Computed values

| crystal | case | functional | remark | doped-to-undoped band velocity ratio at the Fermi surface, corrected for supercell band folding | fraction of spectral weight remaining in the unfolded band at the Fermi surface (FS) [%] | carbon admixture in the band at the Fermi energy [%] | host band weight on the substitution site before doping (at the Fermi surface) [%] |
|---|---|---|---|---|---|---|---|
| heavily doped AlSb (F-43m) with 1.56% substitution of Sb by C ([C] = 2.7×10²⁰ cm⁻³) | periodic array of neutral dopants, at the undoped r2SCAN+rVV10 lattice, no spin-orbit coupling | r²SCAN | not checked against measurements | 0.98 | 95 | 0.4 | 1.4 |